Computed values

YPd5Hg4 (I4/mmm) | r²SCAN | net magnetic moment 0.0 μB/atom
yttrium silver manganese fluoride YAg8Mn7F48 (#1) | r2SCAN+U | volume 13 Å³/atom
barium magnesium hafnium selenide BaMgHfSe4 (#62) | r²SCAN | density 5.90 g/cm³ | cohesive energy 4.64 eV/atom
Be2Au4O5(OH)3F3 (P21/m) | PBE0 | calculated band gap 3.8 eV
Ca3 Gd1 Li1 O16 Pd11 (#8) | r2SCANh | density 7.52 g/cm³ | energy above competing phases 8 meV/atom
Hf9 N16 Si8 (#189) | r²SCAN | net magnetic moment 0.0 μB/atom
Li-Rh-Pd-In compound Li3Rh3Pd2In2 (#166) | r²SCAN | volume 15 Å³/atom
AgSO3 (P321) | r2SCAN+rVV10 | bulk modulus 37 GPa